- PdK$_{2}$F$_{4}$ (space group #123): PET-MAD-S 1.6 (machine-learned potential) B$_{0}$ 25 GPa
- Al$_{2}$Th$_{3}$ (space group #127): PET-MAD-S 1.6 (machine-learned potential) (remark: without LO-TO splitting) highest-frequency Γ mode without LO–TO splitting 306 cm⁻¹